Q: What does LAK + defect scattering theory give for Si vacancy in VSi2 [P6222] (remark: not checked against measurements; only the initial slope, as a whole at.% may add far less)?
A: The direction-averaged residual resistivity per atomic percent in the dilute limit is 57.6 μΩ cm per at.%.

Q: What does r²SCAN + defect scattering theory give for Pt replacing Si in TaSi2 [No. 180] (remark: not checked against measurements)?
A: The direction-averaged residual resistivity per atomic percent in the dilute limit is 61.9 μΩ cm per at.%, the a-axis residual resistivity per atomic percent in the dilute limit is 68.3 μΩ cm per at.% and the out-of-plane (c-axis) residual resistivity per at.%, dilute limit is 49.3 μΩ cm per at.%.

Q: What does PBEsol + defect scattering theory give for W replacing Al in RuAl [No. 221] (remark: not checked against measurements)?
A: The residual resistivity increase per at.% of defects, dilute limit is 4.41 μΩ cm per at.%.

Task: estimate the r²SCAN + defect scattering theory result for interstitial Ru in CoSi2 [Fm-3m] (remark: not checked against measurements).
Answer: residual resistivity increase per at.% of defects, dilute limit 9.30 μΩ cm per at.%

Task: estimate the PBEsol + defect scattering theory result for Si vacancy in CoSi [P213] (remark: not checked against measurements; only the initial slope, as a whole at.% may add far less; may not be converged with the cell's size; it's magnetic in only some functionals).
Answer: residual resistivity increase per at.% of defects, dilute limit 2070 μΩ cm per at.%

Task: estimate the RPBE + defect scattering theory result for a substitutional Fe atom in Ir [No. 225] (remark: spin-orbit coupling would change it; the functionals differ widely).
Answer: residual resistivity increase per at.% of defects, dilute limit 2.63 μΩ cm per at.%

Q: What does LAK + defect scattering theory give for an Ir vacancy in IrSi [No. 62] (remark: not checked against measurements; the crystal distorts easily, so it may depend on the cell; only the initial slope, as a whole at.% may add far less; may depend on the cell's size; may not be converged with the cell's size)?
A: The direction-averaged residual resistivity per atomic percent in the dilute limit is 103 μΩ cm per at.%.

Q: What does RPBE + defect scattering theory give for F replacing Zr in ZrSi2 [No. 63] (remark: not checked against measurements; may not be converged with the cell's size; a host atom left its site as it relaxed)?
A: The direction-averaged residual resistivity per atomic percent in the dilute limit is 50.0 μΩ cm per at.%.